Computed values

[PBE] beta-Ga2Se3 [Cc]: conduction-band effective mass = 0.14 m0
[WC] HfSnSi2O8 [No. 8]: conduction-band effective mass = 0.40 m0
[PBE] Ga3AlAs4 [Pmm2], +2% biaxial strain in the (100) plane (remark: doubtful: the gap is so narrow that the bands may be inverted): conduction-band effective mass = 0.02 m0
[PBE] CaCN2 [No. 166]: conduction-band effective mass = 0.62 m0
[r²SCAN] SnSSe [No. 9], -1.6% uniaxial strain along [010]: conduction-band effective mass = 0.31 m0
[PBEsol+U+D3(BJ)] Cu5Li3O4 [No. 5], on the lattice of In3Cu5O4 (remark: doubtful: a control may not isolate what it is meant to, or may not be quite as described): conduction-band effective mass = 1.31 m0
[PBE+D3] BiLiCs2Br6 [No. 225], -1% uniaxial strain along [111] (remark: doubtful): conduction-band effective mass = 0.49 m0
[PBE+D3(BJ)] NbS2Cl2 [No. 12], -2.4% uniaxial strain along [001] (remark: doubtful): conduction-band effective mass = 2.00 m0
[PBE+D3(BJ)] PtSnS4 [No. 164], -1% biaxial strain in the (0001) plane: conduction-band effective mass = 0.42 m0
[AM05] YSb2BN4 [No. 8], at 6 GPa: conduction-band effective mass = 0.42 m0
[PBEsol] CdF2 [No. 136], -2.4% biaxial strain in the (001) plane: conduction-band effective mass = 0.41 m0; vs lab value: unstrained CdF2 (Fm-3m): electron mass 0.4 m_e
[PBE] AuInAg6S4 [No. 148]: conduction-band effective mass = 0.36 m0
[PBE] ZrHfPb2O6 [No. 25], on the lattice of Pb2HfTiO6: conduction-band effective mass = 0.32 m0
[PBE] 8H-SiC [P63mc], -0.8% uniaxial strain along [1-100]: conduction-band effective mass = 0.38 m0; vs lab value: unstrained SiC (alpha, wurtzite, P63mc): electron mass 0.6 m_e (300 K)
[r²SCAN] monoclinic VAg3O4, +1.5% biaxial strain in the (001) plane (remark: doubtful): conduction-band effective mass = 1.71 m0
[mBJ] SnPb2GeF8 [No. 99]: conduction-band effective mass = 0.75 m0